Calculated properties

CsInBr3 (space group #44), biaxially strained by -4.5% in the (001) plane by r2SCANh -> calculated direct gap E_g,dir 3.635 eV
Fr2AgBiBr2Cl4 (space group I4/mmm) by DFT-r2SCAN (remark: without LO-TO splitting) -> maximum zone-center phonon frequency (no LO-TO splitting) 249 cm^-1
SbAsBi6 (space group #160) by BLYP+D3(BJ)+SOC -> V/N 33.8 Å^3/atom
HfRh2Zn (space group #225) by MS0 -> E_f -0.90 eV/atom
SrHfN2 (space group #129) by DFT-HSE06 -> calculated direct gap E_g,dir 2.228 eV
CdZn4Se2Te3 (space group #160), +1% [1-100] uniaxial strain by DFT-PBEsol -> energy difference ΔE with respect to the unstrained lattice 0.500 meV/atom, uniaxial stress σ (positive in tension) 0.600 GPa
Cu2SiSe3 (space group #44) by DFT-r2SCAN -> minimum optical phonon frequency ω_min at the Γ point (imaginary modes negative) 53.29 cm^-1
B3PAsSb (space group #8), +1.6% [100] uniaxial strain by DFT-PBEsol -> energy difference ΔE with respect to the unstrained lattice 3.399 meV/atom, uniaxial stress σ (positive in tension) 4.825 GPa
Ni4CuAgAl6 (space group C2/m) by PET-OMat-S (machine-learned potential) -> modulus of rigidity (Hill average) 56.10 GPa, VRH Young's modulus 148.6 GPa, highest zone-center phonon frequency of the computed cell 368.3 cm^-1, Ni2CuAl3–Ni2AgAl3 mixing energy (Cmmm endmembers as reference) 7.864 meV/atom, Poisson's ratio (Voigt–Reuss–Hill average) 0.325, longitudinal sound speed in the polycrystalline material 5.956 km s⁻¹
Cs2SrCaI6 (space group #225) by BEEF-vdW -> calculated energy gap 3.74 eV
Ba2Ta2O7 (space group #12) by PET-OMAD-S (machine-learned potential) -> compression modulus 78 GPa
ZnCu2SiS4 (space group Pmn21) by DFT-HSE06 (remark: without LO-TO splitting) -> maximum zone-center phonon frequency (no LO-TO splitting) 531 cm^-1